Computed values

We ran r2SCAN on Rb₂PdO₂ (010) (Immm, #71) (thickness t = 12.3 Å) and found that its ionization potential is 2.4 eV.
We ran HSE06 on In₅Te₂Se₂S (11-20) (R3m, #160) (thickness t = 8.3 Å) and found that its electron work function is 4.4 eV.
When a neutral Al monovacancy (VAl) (site 1 of 2) in GaAl₄Se₇ (Pmn2₁, #31) (24-atom supercell, referenced to the pure elements) is calculated with HSE06 (remark: doubtful: it includes the strain energy of another functional's geometry), the E_form is 3.0 eV.
We ran r2SCAN on Mg₄ScSe₅ (I4/mmm, #139) and found that its average volume per atom is 21 Å³/atom.
When Au substituting for Ni (site 2 of 2) in CoNi3Al4 (Pmmm) (1 in 12) is calculated with PBEsol+DMFT, the largest screened d-shell local moment in the paramagnetic phase is 0.265 μB and the largest equal-time local magnetic moment of any d shell is 1.345 μB.
When Sc₃Ni₂Ga (110) (P4/mmm, #123) (thickness t = 6.7 Å) is calculated with HSE06, the calculated energy band gap is 0.0 eV.
We ran PBEsol on Sr incorporated on the Ti sublattice (SrTi) (site 2 of 2) in D024 TiPd₃ (1 of 12 replaced) and found that its density of states N(E) averaged over approximately EF ± 0.4 eV is 0.276 states/eV per atom.
When LuCuIn (10-10) (P-62m, #189) (thickness t = 18.9 Å) is calculated with BEEF-vdW (remark: doubtful: it includes the strain energy of another functional's geometry), the surface energy per unit area is 1.3 J/m2.
We ran HSE06 on W incorporated on the Ta sublattice (WTa) in K₃TaSe₂Po₂ (Fmm2, #42) (1 of 4 replaced) (remark: doubtful) and found that its calculated largest energy gap near the Fermi level is 0.993 eV.
When Fe substituting for Ni in NiBi (Cmcm) (1 in 12) is calculated with PBEsol, the density of states N(E) averaged over approximately EF ± 0.4 eV is 0.698 states/eV per atom, the spin polarization ratio near the Fermi energy is -12.65 %, the total magnetic moment per cell is 2.533 μB and the largest on-site spin moment is 2.301 μB.
When the (10-10) surface of Rh2Au3Zn4 (P-3m1) (14.8 Å film) is calculated with r2SCAN, the density of states N(E) averaged over approximately EF ± 0.2 eV is 0.328 states/eV per atom.
We ran MS1 on a neutral Al vacancy (12-fold site) in Nb3CrAl2C2 (P3m1) (32-atom cell, from the pure elements) (remark: doubtful: it includes the strain energy of another functional's geometry) and found that its E_form is 3.5 eV.
We ran PBEsol on VMoSn₃Te₁₀ (Cm, #8) and found that its average distance from V to its 6 nearest neighbors is 2.691 Å and its average distance from Mo to its 6 nearest neighbors is 2.719 Å.
We ran HSE06 on P incorporated on the O sublattice (PO) (site 2 of 3) in CaSeO₃ (P2₁/c, #14) (1 of 24 replaced) and found that its unit cell dimension a is 6.553 Å, its lattice parameter b is 6.912 Å, its lattice parameter c is 8.286 Å, its average distance from the dopant site to its nearest neighbor is 2.169 Å and its ΔV_atom/V_atom is 4.989 %.
When a two-dimensional (2D) nanosheet of Bi2Te3-type In₂Te₃ (layer count 3) is calculated with r2SCAN+D3(BJ), the electron work function is 5.5 eV.
We ran SG4 on B incorporated on the N sublattice (BN) (next to 4 Ti and 2 Zr) in HfZr₂Ti₃N₆ (P2/m, #10) (1 of 12 replaced) (remark: doubtful: it includes the strain energy of another functional's geometry) and found that its ΔE_sub is 2.2 eV.
We ran PBEsol on a neutral Al monovacancy (VAl) (10-fold site) in SrPd₄Al₈ (C2/m, #12) (26-atom supercell, referenced to the pure elements) and found that its E_form is 1.9 eV.
When Ru incorporated on the Mg sublattice (RuMg) in MgC₂ (P4₂/mnm, #136) (x_Ru = 6.25%) is calculated with r2SCAN, the unit cell dimension a is 3.918 Å, the lattice parameter c is 4.883 Å, the mean dopant–neighbour distance over the 2 closest atoms is 2.042 Å and the ΔV_atom/V_atom is -1.930 %.
We ran MACE-MPA-0 (machine-learned potential) on a neutral Cu-on-Mn antisite in Ti4MnCu (P4/mmm) (24-atom cell, from the pure elements) and found that its E_form is 0.3 eV.
We ran HSE06 on a neutral Si-on-Mn antisite defect (SiMn) in Y₂MnSi₂ (C2/m, #12) (30-atom supercell, referenced to the pure elements) (remark: doubtful: it includes the strain energy of another functional's geometry) and found that its E_form is 0.7 eV.
We ran PBEsol on Sc₄ZrRh (C2/m, #12) and found that its average volume per atom is 21 Å³/atom.
When TlHgInCl₆ (P312, #149) is calculated with LAK, the calculated energy band gap is 3.2 eV.
When TiTaMoAl (110) (P4mm, #99) (thickness t = 4.6 Å) is calculated with HSE06, the calculated energy band gap is 0.0 eV.
When ZrFe₄Si₂ (001) (P4₂/mnm, #136) (thickness t = 7.3 Å) is calculated with HSE06, the calculated energy band gap is 0.0 eV.
When HfTiSi (10-10) (P-62m, #189) (thickness t = 6.0 Å) is calculated with HSE06, the electron work function is 4.0 eV.
When Zr incorporated on the Ti sublattice (ZrTi) in Li₂TiTeO₆ (R3, #146) (1 of 4 replaced) is calculated with r2SCAN, the ΔE_sub is -0.9 eV.
We ran BEEF-vdW on the (100) surface of LaYBC2 (I4mm) (7.5 Å film) (remark: doubtful: it includes the strain energy of another functional's geometry) and found that its surface energy per unit area is 1.4 J/m2.
We ran r2SCAN+SOC on CsTiTeSe (Cc) (remark: doubtful) and found that its harmonic mean of the directional hole effective masses is 4.094 m_0.
We ran r2SCAN on BaCaIrGa (11-20) (R3m, #160) (thickness t = 6.5 Å) and found that its electron work function is 2.7 eV.
When Sr substituting for Ba in BaPt2Ga2 (I4/mmm) (1 in 5) is calculated with r2SCAN, the ΔE_sub is -0.2 eV.
We ran HSE12s on CdGaSbTe (11-20) (R3m, #160) (thickness t = 4.4 Å) and found that its conduction band minimum below the vacuum level is 3.4 eV.
When Ca₃PtPd₂Ni₆ (C2/m, #12) is calculated with r2SCAN, the density of states N(E) averaged over approximately EF ± 0.4 eV is 0.743 states/eV per atom, the spin polarization ratio near the Fermi energy is -46.53 % and the largest on-site spin moment is 0.509 μB.